NaIF6 (space group R-3) was studied in DFT-HSE06 (remark: doubtful: it relaxed to a cell whose proportions differ from the given one's by over 8%), where its formation energy from the elements equals -1.88 eV/atom.
In2S2Te (space group Cc) was studied in DFT-HSE06, where its formation energy from the elements equals -0.57 eV/atom.
Zr$_{6}$Cr$_{3}$Ir$_{2}$Au (space group No. 65) was studied in DFT-PBEsol, where its formation energy from the elements equals -0.31 eV/atom.
Sc3TiCu4 (space group P4/mmm) was studied in DFT-HSE06 (remark: doubtful: it includes the strain energy of another functional's geometry), where its formation energy from the elements equals -0.20 eV/atom.
Hf$_{3}$ZrCN$_{3}$ (space group No. 156) was studied in TPSS (remark: doubtful: it includes the strain energy of another functional's geometry), where its formation energy from the elements equals -1.60 eV/atom.
Within DFT-PBEsol, Ta$_{2}$RhSi$_{2}$ (space group No. 127) is found to have a formation energy from the elements of -0.66 eV/atom.
Within r2SCAN+SOC, Ta$_{3}$RuCN$_{3}$ (space group No. 6) (remark: doubtful: it includes the strain energy of another functional's geometry) is found to have a formation energy from the elements of -0.75 eV/atom.
Within DFT-r2SCAN, TiRuGe (space group No. 189) is found to have a formation energy from the elements of -0.68 eV/atom.
Within DFT-PBEsol, MgCd$_{3}$O$_{4}$ (space group No. 139) is found to have a formation energy from the elements of -1.43 eV/atom.
HfPtS$_{2}$Se$_{2}$ (space group No. 12) was studied in rVV10, where its formation energy from the elements equals -0.83 eV/atom.
NaAg$_{4}$Cl$_{5}$ (space group No. 139) was studied in PET-MAD-S 1.6+D3(BJ) (machine-learned potential), where its formation energy from the elements equals -0.96 eV/atom.
RhPtRuAl$_{3}$ (space group No. 99) was studied in DFT-PBEsol, where its formation energy from the elements equals -0.95 eV/atom.